YRh3In2 [P-3m1, trigonal] / r²SCAN / volume per atom: 17.5 Å^3/atom
CaMn2F6 [P4_2/mnm, tetragonal] / r²SCAN+rVV10 / largest site-resolved magnetic moment: 4.22 μ_B / μ_0M_s: 0.00 T / ferromagnetic stabilization energy relative to the lowest competing magnetic order: -21 meV per magnetic atom
Sr8Nb8O24N [Pmmm], no spin / r²SCAN / volume per atom: 12.8 Å^3/atom
Sc2GaAs (111) [Cmcm, orthorhombic] / r²SCAN (remark: on (111), with the saddle 0.01 eV below the gas) / dissociative adsorption barrier of gas-phase H2 (r2SCAN): 0 eV
Ca2Bi2Se5 [P-3m1], neutral Se vacancy / r²SCAN / vacancy-induced change in total magnetic moment: 0.00 μ_B
Ca3Cu12CdSn16O48 [Fm-3, cubic] / HSE (remark: the magnetic order is undecided) / net spin moment: 0.15 μB/atom
NiGeTeO6 [P-31c, trigonal] / r²SCAN+U / B_0: 160 GPa
La3Au8Al3 [C2/m, monoclinic] / r²SCAN / volume per atom: 21.2 Å^3/atom
Zr3N2 (01-12) [R-3c, rhombohedral] / r²SCAN (remark: on (01−12), O next to Zr, H to N and Zr) / ΔE‡_diss(H2O*, r²SCAN): 0.22 eV / energy of the H2O dissociation transition state with the r2SCAN functional: -0.783 eV
Tl3PbBi (201) [C2/m, monoclinic] / r²SCAN+rVV10 / work function Φ: 3.71 eV
rock-salt PbTe / r²SCAN+rVV10 / heat of formation: -0.49 eV/atom; vs measured: formation enthalpy = -68 kJ/mol (cubic)
RbNaTe5 [Cm, monoclinic] / r²SCAN+rVV10 / B_0: 16 GPa